{"formula": "GaPt2", "sg": "P6_3/mmc", "case": "on the lattice of Pt2Al", "xc": "HSE06", "density of states within about 0.2 eV of the Fermi level [states/eV per atom]": 0.201}
{"formula": "Ir4Pd4Si3Ge", "sg": "I4mm", "xc": "r²SCAN", "remark": "without LO-TO splitting", "highest zone-center phonon [cm⁻¹]": 447}
{"formula": "Mo2VZrN4", "sg": "P-1", "xc": "r²SCAN", "formation energy [eV per atom]": -0.92}
{"formula": "GeH3BrClF", "sg": "Pnma", "xc": "rVV10", "electron effective mass [electron masses]": 1.98}